formula, theory, remark, activation energy for migration of interstitial H along [001] [eV], activation energy for migration of interstitial H along [1-20] [eV]
H diffusion within the Σ5 symmetric tilt grain boundary with (210) boundary plane and [001] tilt axis in fcc Al, DFT (r2SCAN), this method missed its lab check, 0.26, 0.26